Simulation summary

1. BePtMn (space group #189): r2SCAN formation energy from the elements -0.59 eV/atom